Computed values

InAlPSb (P21/m), -1% biaxial strain in the (001) plane by HSE -> volume 22.4 Å³ per atom
CoMnRhSi (F-43m, #216), (001) biaxial strain, ε∥ = -3%, ε⊥ = 0 by r²SCAN -> density of states within about 0.2 eV of the Fermi level 0.220 states/eV per atom, mean Fermi velocity 7.053 10⁵ m/s, spin polarisation near the Fermi level 99.28 %, largest spin moment on one atom 3.451 μB, orbital moment of the most magnetic element 0.016 μB, energy relative to the unstrained cell 36.65 meV/atom
Fe11Si5 (Pm-3m, #221) by HSE -> net magnetic moment 1.77 μB per atom
As2NiO9Sr3 (P-3m1, #164), lattice fixed to that of Sr3NiSb2O9 by PBEsol+DMFT -> largest lasting moment of a d shell in the paramagnet 1.871 μB, largest instantaneous moment of a d shell 1.906 μB